DFT results

The band of the bend of OH bonded to Si (the highest in wavenumber of 3 such; one mode per cell) at the reacting site after the step O-H* + SiPh(OMe)3 → O-SiPh(OMe)2* + MeOH on α-cristobalite SiO2(101) with 4.9 single silanols per nm² (1.6 nm² cell) was studied in GGA-PBEsol (remark: such values missed their lab check in r2SCAN+rVV10; another conformer than in r2SCAN+rVV10; the product may have lower forms), where its wave number (harmonic) equals 1050 cm^-1.